Computed values

Compound; Case; Functional; Remark; Orders of magnitude in uptake-rate ratio, oxidized Cu over SiO2, at 150 °C; Orders of magnitude in uptake-rate ratio, oxidized Cu over SiO2, at 250 °C; Orders of magnitude in uptake-rate ratio, oxidized Cu over SiO2, at 350 °C
model Cu native oxide (Cu2O(100), [μ-OH] = 5.6 nm⁻²) vs. a-SiO2 ([OH] = 4.1 nm⁻²); initial uptake of dicarbonyl(methylcyclopentadienyl)(nitrosyl)molybdenum with no inhibitor, P_prec = 10 Pa; transition-state theory on r²SCAN+rVV10 (no better than guessing on published processes); "this method missed its lab check on sticking probabilities; first steps on ideal surfaces, not a film's selectivity; one patch of a glass that a learned potential made; the slab has a lower form; this approach missed its lab check on selectivity"; 5.3; 4.2; 3.4